{"compound": "rhombohedral Eu₂PI (10-11)", "space_group": "R-3m", "system": "half a plane of I termination above Eu", "method": "r2SCAN+rVV10", "outward relaxation of surface I atoms relative to the slab center [Å]": 0.09}
{"compound": "β-aluminum titanate", "space_group": "Cmcm", "system": "Tb-for-Ti substitution", "method": "r2SCAN with HSE06 band edges", "remark": "further charges may be stable", "non-4f unpaired-electron count for net charge +3": 0.00, "non-4f unpaired-electron count for net charge 0": 1, "non-4f unpaired-electron count for net charge -1": 0.00}
{"compound": "ZnSc₂O₄ spinel", "system": "Co on the Zn site (Co(Zn))", "method": "r2SCAN with HSE06 band edges", "remark": "further charges may be stable", "(2+/+) CTL above the VBM [eV]": 0.99, "(2+/+) CTL below the CBM [eV]": 3.89, "(+/0) CTL above the VBM [eV]": 1.78, "(+/0) CTL below the CBM [eV]": 3.10, "(0/-) CTL above the VBM [eV]": 4.78, "(0/-) CTL below the CBM [eV]": 0.10}
{"compound": "Al2O3", "system": "Pt migration by the interstitial mechanism, corundum, charge 0", "method": "r2SCAN meta-GGA", "remark": "r2SCAN's barrier changed by +0.32 eV from the smaller supercell to the larger, so it may not be converged in the cell's size; this method missed its lab check", "migration barrier in all three dimensions [eV]": 1.25}
{"compound": "rock salt PbTe", "system": "Co on the Pb site (Co(Pb))", "method": "r2SCAN+rVV10 with HSE06 band edges", "zero-phonon transition energy for hole capture by the q = -1 defect [eV]": 0.83, "lattice relaxation energy for hole capture by the -1 charge state [eV]": 0.52}
{"compound": "tetragonal Cu₄CdZnSn₂S₈ (102)", "space_group": "P-42m", "system": "Cu₂CdSnS₄ termination above S, from the bulk band edges", "method": "r2SCAN meta-GGA", "E_vac − E_VBM [eV]": 5.45}
{"compound": "orthorhombic Y₂S₃", "space_group": "Pnma", "system": "interstitial Y (Yᵢ), in the growth limit that most favours this defect", "method": "r2SCAN with HSE06 band edges", "remark": "further charges may be stable", "defect formation enthalpy with the Fermi energy at midgap [eV]": 1.45}
{"compound": "AuCu3-type YIn₃ (100)", "system": "2 In termination above YIn and, on the other side, YIn termination above 2 In", "method": "r2SCAN meta-GGA", "mean surface energy γ [J m-2]": 0.86, "azimuthally averaged mean surface stress (tensile > 0) [N/m]": 1.8}